formula  space group  theory  remark  ΔEf [eV/atom]
RuCo4InGa2  I4/mmm  PBEsol  -  -0.04
HfTa2Zr3GaBi2  Amm2  LDA  -  -0.25
La2AsTe  P4/mmm  AM05  doubtful: it includes the strain energy of another functional's geometry  -1.56
monoclinic Ba2BiSbO6  -  rVV10  doubtful: it includes the strain energy of another functional's geometry  -2.25